Computed values

Q: What does r²SCAN give for orthorhombic LaReSi₂ (lanthanum rhenium silicide) [No. 63] (constrained to the LaMnSi₂ lattice)?
A: The electronic DOS in a window of about ±0.2 eV centered on the Fermi energy is 0.521 states/eV per atom.